First-principles data

Q: What does r2SCAN meta-GGA give for V_O–H complex with a single H in a-InGaZnO4 (quenched at 270 K/ps) (H sitting 1.51 Å from the Ga it is bonded to, first O neighbour of H at 2.24 Å, defect in the -1 charge state) (remark: a learned potential made the glass; this method's wavenumbers just missed their lab check)?
A: The highest harmonic wavenumber of H is 2177 cm-1 and the Bader charge of H is -0.32 e.

Q: What does HSEsol give for the Pd_Si defect in low quartz (silica) (lowest-energy structure taken separately for each charge) (remark: the spin is unsure; not checked against measurements)?
A: The transition level above valence band (+1/0) is 0.90 eV, the pressure coefficient of the transition level's height above the valence band (+1/0) is 52 meV/GPa and the pressure coefficient of the transition level's depth below the conduction band (+1/0) is 52 meV/GPa.